{"formula": "Ir(111), with a quarter layer of O in fcc hollows (2×2), after adsorbing 7.9 Cl per nm²", "case": "simulation cell with a 1.02 nm² cross-section parallel to the surface", "xc": "r2SCAN+rVV10", "remark": "from a provisional projection", "mean Cl-Ir ICOHP (added Cl bonded to 3 Ir, in an hcp hollow) [eV]": -1.60, "mean Cl-Ir bond order ICOBI (added Cl bonded to 3 Ir, in an hcp hollow)": 0.24}